hexagonal La₆YPd₃ in P6₃mc | PBE | density: 6.78 g/cm3 | E_hull (compound itself excluded from the hull): 1 meV/atom | cohesive energy: 4.60 eV per atom | total DOS at the Fermi energy: 1.23 per eV per atom
cubic Sr₂TiReO₆ in Fm3̄m | r2SCAN | density: 6.86 g/cm3 | cohesive energy: 6.18 eV per atom
orthorhombic LiNi₂Cl₆ in Fdd2 | PBE | density: 2.93 g/cm3 | E_hull (compound itself excluded from the hull): 36 meV/atom | cohesive energy: 3.03 eV per atom
trigonal tungsten(IV) telluride (WTe₂) in P3̄m1 | r2SCAN+rVV10 | density: 9.35 g/cm3 | E_hull (compound itself excluded from the hull): 37 meV/atom | cohesive energy: 4.55 eV per atom; vs observed: WTe2 (Pmn21): density = 9.43 g/cm³
tetragonal CeMg₈Ni in P4/m | r2SCAN | density: 2.98 g/cm3 | E_hull (compound itself excluded from the hull): 103 meV/atom | cohesive energy: 2.22 eV per atom | total DOS at the Fermi energy: 0.66 per eV per atom
HfCoP in Pnma | r2SCAN | density: 11.10 g/cm3 | cohesive energy: 5.92 eV per atom | total DOS at the Fermi energy: 0.10 per eV per atom
rhombohedral cadmium metasilicate (CdSiO₃) in R3̄ | r2SCAN | density: 6.05 g/cm3 | E_hull (compound itself excluded from the hull): 151 meV/atom | cohesive energy: 5.07 eV per atom; vs observed: CdSiO3 (rhombic): density = 4.93 g/cm³
hexagonal GdCuSi in P6₃/mmc | PBE | density: 7.17 g/cm3 | E_hull (compound itself excluded from the hull): -62 meV/atom | cohesive energy: 4.58 eV per atom | total DOS at the Fermi energy: 0.35 per eV per atom
hexagonal Co₃Rh₃Ga₂B in P6̄2m | r2SCAN | density: 9.72 g/cm3 | E_hull (compound itself excluded from the hull): 151 meV/atom | cohesive energy: 4.98 eV per atom | total DOS at the Fermi energy: 0.54 per eV per atom
HfRh3B in Pm-3m | r2SCAN | density: 12.03 g/cm3 | E_hull (compound itself excluded from the hull): 43 meV/atom | cohesive energy: 6.59 eV per atom | total DOS at the Fermi energy: 0.02 per eV per atom
tetragonal Ra₂VSi₂O₇Br in P4bm | r2SCAN+U | density: 5.97 g/cm3 | E_hull (compound itself excluded from the hull): 24 meV/atom
La2AlMoO6 in P21/c | r2SCAN | density: 6.82 g/cm3 | E_hull (compound itself excluded from the hull): 79 meV/atom | cohesive energy: 6.58 eV per atom